## monoclinic Sr8Pd2Pt [C2/m, No. 12]
r²SCAN results
11 component of the elastic stiffness tensor in Voigt notation: 38.9 GPa
12 component of the elastic stiffness tensor in Voigt notation: 19.9 GPa
13 component of the elastic stiffness tensor in Voigt notation: 15.2 GPa
22 component of the elastic stiffness tensor in Voigt notation: 34.2 GPa
23 component of the elastic stiffness tensor in Voigt notation: 15.4 GPa
33 component of the elastic stiffness tensor in Voigt notation: 34.9 GPa

## trigonal HfMo3Fe8 [P3m1, No. 156]
r²SCAN results
electric field gradient Vzz at Hf: 1.44 ×10²¹ V/m²
electric field gradient asymmetry η at the hafnium nucleus: 0.00
Hf NQCC (absolute value): 117 MHz
highest Hf NQR frequency: 25.2 MHz

## Sc4ZrRu [P4/mmm]
r²SCAN results
interband contribution to ε2 at 0.5 eV: 75
interband contribution to ε2 at 0.75 eV: 46
interband contribution to ε2 at 1 eV: 36
interband contribution to ε2 at 1.25 eV: 32
interband contribution to ε2 at 1.5 eV: 23
interband contribution to ε2 at 2 eV: 13

## cubic PtCuAgIn [F-43m, No. 216]
r²SCAN results
L* (CIELAB colour): 83
color coordinate a*: 0.00
b* value: 18
CIE 1976 a,b chroma: 18

## monoclinic CaY2Zr3N6 [C2/m, No. 12]
r²SCAN results
average Ca Bader charge: 1.38 e
average Y Bader charge: 1.85 e
average Zr Bader charge: 2.18 e
average N Bader charge: -1.93 e

## triclinic AuSbF6 [P-1, No. 2]
HSE06 results
calculated band gap: 2.97 eV

## monoclinic Y6SnTe2Se3 [C2/m, No. 12]
r²SCAN+rVV10 results
unscreened Drude plasma energy: 3.66 eV
unscreened plasma energy (minimum over polarisation directions): 3.23 eV
lowest bulk plasmon energy: 15.70 eV
solar absorptance of an opaque sample: 54 %
light transmittance τv of a 10 nm layer: 50 %
hyperbolic spectral bandwidth Δ(ħω): 0.00 eV

## monoclinic Sr2P7Cl [C2/c, No. 15]
r²SCAN+rVV10 shifted to the HSE06 gap results
RI (589 nm, ⊥ bc plane): 2.83
real part of the refractive index for E ∥ b at 589 nm: 2.85
index of refraction along c at a wavelength of 589 nm: 2.94

## La5Rh15B4 [P4/mmm]
r²SCAN results
calculated band gap: 0.00 eV

## K3Ca2PtO6 [C2/m]
r²SCAN results
absolute value of the spin moment μS at the Pt site (SOC included): 0.14 μ_B
total spin mag. moment incl. SO coupling: 0.37 μB per formula unit

## orthorhombic BaRhGe2 [Cmcm, No. 63]
r²SCAN results
average Ba Bader charge: 1.24 e
average Rh Bader charge: -0.75 e
average Ge Bader charge: -0.25 e

## orthorhombic Na5AsS4Cl2 [Amm2, No. 38]
HSE06 results
calculated minimum direct band gap: 3.25 eV
calculated band-gap energy (incl. SOC): 3.22 eV